Calculated properties

Compound; Symmetry; System; Functional; Result
Ti3Mn8Al; P3m1; -; DFT (r2SCAN); "lattice parameter a 4.682 angstrom; lattice constant c 7.718 angstrom; mass per unit volume 6.915 g cm⁻³; ⟨dNN⟩ 2.430 angstrom"
NbV₄Rh₅; P4/mmm, #123; +2.4% strain applied along the [100] axis; WC; density of states N(E) averaged over approximately EF ± 0.2 eV 1.132 states/eV per atom
Cd2Ge2Sb3P; C2; on the lattice of Zn2Ge2Sb3P; HISS+SOC; theoretical E_gap 1.05 eV
Co₃AlS₄; I4̄2m, #121; -; DFT (r2SCAN); "density of states N(E) averaged over approximately EF ± 0.2 eV 0.433 states/eV per atom; DOS spin polarization near EF -99.96 %; maximum local spin moment 2.330 μB"